DFT results

According to PBEsol, CdMgO2 (P-4m2, #115) has a bulk modulus of 112 GPa.
At the SCAN level, SnCaF2I2 (P4mm, #99) shows a mean electron effective mass of 0.43 m_e.
At the PW91 level, Ca4AsPO (I4mm) (1 + 1 superlattice) (remark: doubtful: it includes the strain energy of another functional's geometry) shows a formation energy of -1.83 eV/atom.
According to LDA, Zn2CdMgO4 (P4/mmm, #123) (1/1 SL) has a bulk modulus of 182 GPa.
According to PET-OMAD-S (machine-learned potential), BiNb3TaAsP2 (Pm, #6) (2/2 SL) has a shear modulus (Hill average) of 75.13 GPa, a Young's modulus (Hill average) of 195.1 GPa, a Poisson's ratio (Hill average) of 0.298, a longitudinal speed of sound in a polycrystal of 5.254 km/s, a transverse speed of sound in a polycrystal of 2.817 km/s and an elastic Debye temperature of 359.7 K.
According to PBE, Hf2CN (P-6m2, #187) (remark: doubtful: it includes the strain energy of another functional's geometry) has a formation energy of -1.33 eV/atom.
According to r2SCAN, PbSnSi2CGe3 (Pm, #6) (2/2 SL) (remark: doubtful) has a density of states within about 0.4 eV of the Fermi level of 0.184 states/eV per atom.
According to MACE-MPA-0 (machine-learned potential), anti-ThCr2Si2-type BiLa2O2 has a formation energy of -2.81 eV/atom.
At the MACE-MPA-0 (machine-learned potential) level, Cd2AgAuMg2 (P-6m2, #187) shows a volume of 20.0 Å³/atom.
At the r2SCAN level, TaNbRe2 (C2/m) shows a mean distance from Ta to its 8 nearest neighbours of 2.758 Å.
At the r2SCAN level, a two-dimensional structure of niobium diselenide shows a density of states within about 0.2 eV of the Fermi level of 0.866 states/eV per atom.
According to LDA, a sheet of ZrNBr (remark: doubtful: it includes the strain energy of another functional's geometry) has a formation energy of -2.04 eV/atom.
According to LDA, a two-dimensional structure of tantalum(IV) sulfide (remark: doubtful: it includes the strain energy of another functional's geometry) has a formation energy of -1.18 eV/atom.
According to PBE, SnGeTeSe (Cm, #8) (4/4 SL) has a formation energy of -0.24 eV/atom.
At the PET-MAD-S 1.6+D3(BJ) (machine-learned potential) level, a sheet of ZrS2 (two layers, parallel, S over a deeper S) shows a binding energy of the two layers of 0.339 J/m².
At the r2SCAN+rVV10 level, tetragonal strontium disilicide shows a density of states within about 0.4 eV of the Fermi level of 0.281 states/eV per atom.
According to PBE+D3(BJ), VSnSe2S2 (P3m1) (2 + 2 superlattice) has a density of 5.147 g/cm³, a mean distance to the nearest neighbour of 2.519 Å, a lattice constant a of 3.555 Å, a lattice constant c of 11.54 Å, a mean distance from S to its 3 nearest neighbours of 2.474 Å and a mean distance from Se to its 3 nearest neighbours of 2.610 Å.
According to PBE, ZnCdSeS (Pmm2, #25) (3/3 SL) has a density of 4.861 g/cm³, a mean distance to the nearest neighbour of 2.476 Å, a lattice constant a of 4.091 Å, a lattice constant b of 4.108 Å, a lattice constant c of 17.61 Å and a mean distance from Se to its 4 nearest neighbours of 2.569 Å.
According to r2SCAN, Sn2Pb2TeSSe2 (P4/mmm, #123) (1/1 SL) has a density of 6.923 g/cm³, a mean distance to the nearest neighbour of 2.995 Å, a lattice constant a of 4.348 Å, a lattice constant c of 12.30 Å, a mean distance from S to its 6 nearest neighbours of 3.019 Å and a mean distance from Te to its 6 nearest neighbours of 3.130 Å.
At the rVV10 level, a two-dimensional structure of WSeTe (parallel-stacked bilayer, Te on top of W) (remark: doubtful) shows an ionization energy of 5.43 eV.
At the HSE06@PBE level, a sheet of Bi2SeTe2 (two layers, parallel, Te over Te) (remark: doubtful) shows an electron affinity of 4.96 eV.
According to PW91, CrHfCN (P3m1, #156) (remark: not the ground state; doubtful: it includes the strain energy of another functional's geometry) has a formation energy of -0.44 eV/atom.
According to r2SCAN, SnSr6GeO2 (Pmma, #51) (2/2 SL) (remark: doubtful: so small a gap may close between the k-points) has a theoretical band gap of 0.07 eV.
At the LDA level, a sheet of CoI2 (two layers, parallel, I over I) shows a net magnetic moment of 0.34 μB/atom.